{"formula": "BH2N(C(CH3)(NCH3))(CH3)* → BHN(C(CH3)(NCH3))(CH3)* + H* on the Co(0001) surface", "xc": "rev-vdW-DF2", "remark": "this method missed its lab check; a lower, chelated state may have been missed", "intrinsic activation energy of the surface step, from the adsorbed reactant [eV]": 0.28}
{"formula": "monoclinic hafnia", "case": "interstitial Ti (Ti_i), charge 0, atom: O with 1 Ti at 2.06 Å and 3 Hf at 2.09 to 2.16 Å, 2.1 Å from the defect", "xc": "HSE06 ΔSCF on r2SCAN geometries", "remark": "such values missed their lab check; the ground state's spin is unsure", "O 1s core-level shift relative to the same site in the perfect crystal [eV]": 0.35, "O 1s core-level shift with respect to the site-averaged pristine bulk value [eV]": 0.09}
{"formula": "reaction Al(C2H5)3* → Al(C2H5)2* + C2H5* on Al-terminated γ-TiAl(110) precovered with 8.8 CH3 per nm²", "case": "periodic surface cell of 1.37 square nanometres", "xc": "RPBE//rev-vdW-DF2", "remark": "the surface itself rearranges; the layer has a lower arrangement that the search missed; the search may have missed a lower arrangement of the layer; may include a further rebuilding of the surface; the layer is metastable; the reactant is unbound in this method, so this means little", "intrinsic activation energy of the surface step, from the adsorbed reactant [eV]": 2.68}
{"formula": "amorphous SiO2 with 2.1 OSiMe3 and 2.1 OH per nm²", "case": "recoil ejection of H from the surface, kick along the outward normal to the H atom, which has 1 H-O bond to the surface and lies 3.80 Å below the highest atom, 1.45 nm² cell at 0 K", "xc": "r2SCAN meta-GGA", "remark": "a learned potential made the glass", "pre-recoil H–O bond distance between the kicked species and the surface [angstrom]": 0.97, "Bader partial charge on the recoil hydrogen atom before it is kicked [e]": 0.72, "pre-recoil average Bader net charge of the oxygen atoms bonded to it [e]": -1.54}
{"formula": "zinc-blende GeSi", "case": "W replacing Ge (W_Ge), modeled as ordered, q = -2 defects at 1E20/cm³, no phonon scattering by electrons or holes", "xc": "PBEsol (partly with r2SCAN force constants) + T-matrix and Boltzmann transport", "remark": "the same calculation in r2SCAN missed its lab check on dopants that give free carriers; from a small supercell, whose images affect the defect strongly; the real, disordered material conducts heat much less well", "κ_lat at 300 K with the defects modeled as pure mass disorder [W/(m K)]": 46.7, "LTC at 300 K with the defect modelled solely by changes in interatomic force constants [W/(m K)]": 54.9}
{"formula": "transition structure for gas-phase ligand exchange, MoBr4 + SiH3N(CH3)2 → Mo(N(CH3)2)Br3 + SiH3Br", "case": "on the triplet surface", "xc": "ωB97X-D3(BJ)", "r(Mo–Br) for the bond being broken [angstrom]": 2.68, "Mayer bond order of the breaking Mo–Br bond": 0.51, "r(Si–N) for the bond being broken [angstrom]": 2.30, "Mayer bond order of the breaking Si–N bond": 0.32, "forming Mo–N bond length [angstrom]": 1.99, "Mayer bond order between the bond-forming Mo and N atoms": 0.81}
{"formula": "bimolecular gas-phase abstraction step O + SiCl(CH3)3 → SiCl(CH2)(CH3)2 + OH", "xc": "PW6B95-D3(BJ)//ωB97X-D3(BJ)", "ΔH_rxn at 298 K [kJ mol⁻¹]": -2.4}
{"formula": "gallium zinc oxide (amorphous, 1 Ga per 2 Zn)", "case": "O atom (bonded to 1 Ga and 3 Zn; 3.43 Å from the defect) at an O vacancy holding one H (charge +1; as H on metal; the missing O was bonded to 1 Ga and 2 Zn; nearest metals Ga at 1.7 Å, Zn at 1.9 Å, Zn at 3.3 Å, Zn at 3.3 Å and Ga at 3.3 Å)", "xc": "LAK on r2SCAN geometries", "remark": "such values missed their lab check; a learned potential made the glass", "¹⁷O quadrupole coupling C_Q (eQV_zz/h) [MHz]": -2.00}
{"formula": "non-crystalline In2O3", "case": "O atom (bonded to 3 In; 2.50 Å from the defect) at interstitial H (charge -1; as H on metal; nearest metals In at 1.8 Å, In at 2.0 Å, In at 3.1 Å, In at 3.2 Å and In at 3.2 Å)", "xc": "r2SCAN meta-GGA", "remark": "such values missed their lab check; a learned potential made the glass; usually not the lowest form at this charge", "¹⁷O quadrupole coupling C_Q (eQV_zz/h) [MHz]": 3.97, "electric-field-gradient (EFG) asymmetry η": 0.24}
{"formula": "ZnO (space group P63mc) with 1.39% B occupancy of the Zn sites (5.9×10²⁰ B atoms per cm³)", "case": "periodically repeated neutral dopants, lattice constants fixed at the undoped r2SCAN values, no SOC", "xc": "TASK on r2SCAN geometries", "remark": "not checked against measurements", "computed intrinsic band gap of the host material [eV]": 2.066}
{"formula": "bare Mo(110)", "case": "band of the in-plane vibration of H bonded to three Mo (mixed with the up-and-down vibration of H bonded to three Mo; the lower in wavenumber of 2 such; one mode per cell) at the reacting site before the step Et* + H* → C2H6 (earlier: C2H6 dissociates at a bond to H), 1.1 nm² cell", "xc": "r2SCAN+rVV10", "remark": "not checked against measurements", "IIR per cell (E ⊥ surface) [km/mol]": 0.6}
{"formula": "β-Si3N4(0001) with 6.0 NH2 and 6.0 NH per nm²", "case": "reaction N-SiH2I* + NH2 → N-SiH2(NH2)* + I (ligand's substitution by a radical; following N-H* + SiH2I2 → N-SiH2I* + HI; the grafted Si is bonded to one NH of the surface), 1.50 nm² cell", "xc": "HSE06-D3(BJ)//r2SCAN+rVV10 with a CCSD(T) cluster correction", "remark": "not checked against measurements; the products apart lie too high, without the free I atom's spin-orbit coupling", "ΔE_rxn (separated reactants → separated products) [eV]": -1.01}
{"formula": "grain boundary diffusion of Ar along the Σ5 (210)[001] symmetric tilt grain boundary in fcc Rh", "xc": "DFT (PBEsol)", "remark": "the same calculation in r2SCAN missed its lab check", "activation energy Q for diffusion parallel to [001], incl. any defect formation [eV]": 2.32, "activation energy Q for diffusion parallel to [1-20], incl. any defect formation [eV]": 2.68}
{"formula": "additional C atom in a-Mo2C", "case": "in one cell, at the highest saddle of the easiest endless path, with nearby atoms C 1.41, Mo 2.02, Mo 2.11, Mo 2.22, Mo 2.32, Mo 2.46 Å away", "xc": "r2SCAN meta-GGA", "remark": "a learned potential made the glass", "Bader atomic charge q(C) [e]": -0.87, "approximate partial atomic volume of carbon [Å3]": 12.5, "maximum host-atom displacement (C atom) [angstrom]": 1.02}
{"formula": "niobium diboride", "sg": "P6/mmm", "case": "vacancy-mediated Rh diffusion, substituting for Nb, as a complex with a vacant Nb site", "xc": "PBEsol on r2SCAN geometries", "remark": "not checked against measurements; activation energies built on it missed their lab check", "migration barrier within the (001) plane [eV]": 4.88, "Em (3D), upper bound [eV]": 8.18, "E_saddle,max (solute hops) − E_min (solute–vacancy pair) [eV]": 1.62}
{"formula": "molybdenum monocarbide", "sg": "P-6m2", "case": "vacancy-mediated vanadium diffusion, substituting for Mo, as a complex with a vacant Mo site", "xc": "PBEsol on r2SCAN geometries", "remark": "the same calculation in r2SCAN missed its lab check", "Q at fixed vacancy concentration [eV]": 2.93}
{"formula": "ScAl", "sg": "Pm-3m", "case": "Cd replacing Al (Cd_Al), Δμi ≤ 0 and vacancy E_f ≥ 0 as the only bounds on the rich limits, no limits from other compounds", "xc": "optB86b-vdW on r2SCAN geometries", "remark": "not checked against measurements", "dissolution energy of Cd from bulk Cd (Sc-rich) [eV]": -0.61, "dissolution energy of Cd from bulk Cd (Al-rich) [eV]": 0.34}
{"formula": "gallium nitride", "case": "complex of Al replacing Ga and Be replacing Ga (Al_Ga–Be_Ga), net charge -1 e", "xc": "r2SCAN meta-GGA", "remark": "such values missed their lab check", "initial-state N 1s core-level binding energy shift relative to the pristine crystal for an atom 1.0 Å from the defect center [eV]": -1.12, "initial-state N 1s core-level binding energy shift relative to the pristine crystal for an atom 2.0 Å from the defect center [eV]": -0.86, "initial-state N 1s core-level binding-energy shift relative to the perfect crystal, averaged over 2 atoms 2.5 Å from the defect center [eV]": -0.58, "initial-state N 1s core-level binding-energy shift relative to the perfect crystal, averaged over 2 atoms 3.0 Å from the defect center [eV]": -0.83, "initial-state N 1s core-level binding energy shift relative to the pristine crystal for an atom 3.3 Å from the defect center [eV]": -0.49, "initial-state N 1s core-level binding energy shift relative to the pristine crystal for an atom 4.6 Å from the defect center [eV]": -0.47}
{"formula": "Mg on Ga's site with added H near the interface of amorphous Al2O3 on β-Ga2O3(-201)", "case": "2.2 Å into the β-Ga2O3 from interface 1", "xc": "HSE06 hybrid DFT", "remark": "one site in one model; its depth differs with its charge; not checked against measurements", "binding energy (positive if bound) relative to interstitial H 4.3 Å into the β-Ga2O3 (Fermi level at the VBM of β-Ga2O3) [eV]": -0.22, "binding energy (positive if bound) relative to interstitial H 4.3 Å into the β-Ga2O3 (Fermi level at mid-gap of β-Ga2O3) [eV]": 0.65, "binding energy (positive if bound) relative to interstitial H 4.3 Å into the β-Ga2O3 (Fermi level at the CBM of β-Ga2O3) [eV]": 0.65}
{"formula": "single titanium adatom on a free-standing 2H-WS2 monolayer compressed biaxially by 2%", "xc": "r2SCAN+rVV10", "favored charge state with the Fermi energy at the gap centre [e]": 1}
{"formula": "indium gallium oxide (amorphous, 1 In per 2 Ga)", "case": "Ga atom (with a share of the trapped electrons; neighbours O at 1.92, 1.94 and 1.95 Å; nearest metal Ga at 2.68 Å; 1.64 Å from the defect) at an O vacancy (charge 0; the missing O was bonded to 3 Ga; nearest metals Ga at 1.5 Å, Ga at 1.6 Å, Ga at 2.6 Å, In at 3.1 Å and Ga at 3.4 Å)", "xc": "r2SCAN meta-GGA", "remark": "not checked against measurements; a learned potential made the glass; with the core hole its sign may differ", "initial-state contribution to the Ga 1s binding energy shift from the average over Ga atoms in the defect-free film [eV]": -0.20, "change in the atom's initial-state Ga 1s binding energy on introducing the defect [eV]": -0.27}
{"formula": "magnesium oxide", "case": "Rh replacing Mg (Rh_Mg), charge 0, spin 1/2, about D4h symmetry, nucleus: Mg with 6 O at 2.09 to 2.10 Å, 4.22 Å from the atom with the most spin, mean of 4 alike", "xc": "PBEsol on HSE06 geometries", "magnesium-25 quadrupole coupling constant eQV_zz/h [MHz]": 1.34, "Voronoi spin population of the atom [electrons]": 0.001}
{"formula": "bare Ir(111)", "case": "band of the bend of SiH bonded to three Ir (the lower in wavenumber of 2 such; one mode per cell) at the reacting site after the step SiH3* → SiH2* + H* (earlier: SiH4 dissociates at its bond to H), 1.0 nm² cell", "xc": "r2SCAN+rVV10", "remark": "such values missed their lab check in r2SCAN+rVV10; one H had left the Si atom beforehand, which the equation doesn't show; the product may have lower forms", "harmonic normal-mode frequency [cm⁻¹]": 551, "vibrational wavenumber in the harmonic approximation with hydrogen exchanged for deuterium [cm⁻¹]": 402}
{"formula": "gallium zinc oxide (amorphous, 5 Ga per 1 Zn)", "case": "Zn atom (bonded to 4 O; 3.60 Å from the defect) at interstitial H (charge -1; as H on metal; nearest metals Ga at 1.5 Å, Zn at 2.2 Å, Ga at 2.7 Å, Ga at 3.0 Å and Ga at 3.3 Å)", "xc": "r2SCAN meta-GGA", "remark": "such values missed their lab check; a learned potential made the glass; usually not the lowest form at this charge; includes a lasting rearrangement of the glass", "zinc-67 quadrupolar coupling C_Q [MHz]": -10.9, "electric-field-gradient (EFG) asymmetry η": 0.73}